Computed values

At the r²SCAN level, a Cr-on-Si substitution (site 3 of 3) in delta-strontium metasilicate (substituted fraction x = 1/6) shows a calculated maximum gap around the Fermi energy of 2.071 eV and a calculated HOMO-LUMO energy gap ΔEHL of 2.071 eV.